Simulation summary

r2SCAN predicts that Os (Fm-3m) has a bulk modulus of 421 GPa. Experiment gives Os (hcp, P63/mmc) a bulk modulus of 380 GPa (298 K, annealed). r²SCAN+U+rVV10 gives Mg1 Mo2 O4 (Fd-3m) a bulk modulus of 161 GPa. r2SCAN predicts that Er2 La1 Si4 (Immm) has a bulk modulus of 96 GPa. r2SCAN predicts that Ca1 La1 Zn10 (P6/mmm) has a bulk modulus of 77 GPa. r2SCAN predicts that Ca2 Li3 O6 Sb1 (Fddd) has a bulk modulus of 78 GPa. r2SCAN predicts that Mg5 O6 Sr1 (C2/m) has a bulk modulus of 142 GPa. r²SCAN+rVV10 gives SnS2 (P42/nmc) a bulk modulus of 30 GPa. As measured, SnS2 (P-3m1) has a bulk modulus of 27.9 GPa. r2SCAN predicts that Mg1 O1 Sr3 (Pm-3m) has a bulk modulus of 34 GPa.